Calculated properties

Q: What does WC give for Co4Zr3Hf3Sc4 in P-1, No. 2 (remark: doubtful: it includes the strain energy of another functional's geometry)?
A: The energy of mixing from Sc2Zr3Co2 and Sc2Hf3Co2 in the C2/m structure is 2.048 meV/atom.